{"formula": "monoclinic HfZrWTiTe8", "sg": "C2", "xc": "PET-OMat-S (machine-learned potential)", "remark": "doubtful: it includes the strain energy of another functional's geometry", "energy of mixing from Zr2WTiTe8 and Hf2WTiTe8 in the C2/m structure [meV/atom]": -0.470}